1. Ca₂TiWO₆ (space group P2₁/c): r2SCAN net magnetization 0.00 Bohr magnetons per atom
2. Be₁₆Si₁₆BiAs₃₁ (space group C2): r2SCANh net magnetization 0.00 Bohr magnetons per atom
3. CoAl₃₁Bi₁₆Sb₁₆ (space group C2): r2SCAN+rVV10 net magnetization 0.03 Bohr magnetons per atom
4. ScTe₃ (space group P2₁/m): r2SCAN+rVV10 net magnetization 0.00 Bohr magnetons per atom
5. AgSbTe (space group C2/m): HSE06 net magnetization 0.00 Bohr magnetons per atom
6. Th2ScGa2 (space group P4/mbm): r2SCAN net magnetization 0.00 Bohr magnetons per atom
7. TiAg₂ (space group P4/nmm): r2SCAN net magnetization 0.00 Bohr magnetons per atom
8. Al₄SnBi₂Te (space group I4̄2m): r2SCAN+rVV10 net magnetization 0.00 Bohr magnetons per atom
9. C₄N₆ (space group Cmce): r2SCAN net magnetization 0.00 Bohr magnetons per atom
10. Rb₇Na₄PbCe₄F₂₄ (space group P2): r2SCAN+U (remark: the magnetic order is undecided) net magnetization 0.07 Bohr magnetons per atom
11. monoclinic Li₂Fe(SO₄)₂: r2SCAN+U net magnetization 0.00 Bohr magnetons per atom
12. ScHI₂ (space group P6₃/mmc): rev-vdW-DF2 net magnetization 0.00 Bohr magnetons per atom
13. SrHg₂In₂ (space group I4/mmm): r2SCAN+rVV10 net magnetization 0.00 Bohr magnetons per atom
14. Ba7W4O19 (space group C2/m): r2SCAN net magnetization 0.00 Bohr magnetons per atom
15. sodalite-type Ca₄Al₆O₁₃: r2SCAN+rVV10 net magnetization 0.00 Bohr magnetons per atom
16. Rb2Ir3O8 (space group C2/m): r2SCAN net magnetization 0.00 Bohr magnetons per atom